Computed values

| Compound | Case | Method | Remark | Ga 2p3/2 CLS relative to the substrate component [eV] |
|---|---|---|---|---|
| InGaZnO4 (amorphous, bare surface) | surface Ga atom (bonded to 4 O, and to N of the adsorbate; 2.0 Å below the adsorbate-free surface's top heavy atom) beside intact adsorbed Zr(NMe2)4, adsorbed at an areal density of 0.86/nm² | HSE06 ΔSCF on r2SCAN+rVV10 geometries | its lab check passed, but had no case like this; one small patch, and a learned potential made the glass; partly dissociated, with a bond stretched by over 18% | 0.04 |